Q: What does PET-MAD-S 1.6 (machine-learned potential) give for orthorhombic ordered Fr2PdSb0.25P0.75 (Imm2)?
A: The bulk modulus B is 22 GPa.

Q: What does mBEEF give for trigonal CoInNi2Sb (P3m1)?
A: The V/N is 15.1 A^3/atom.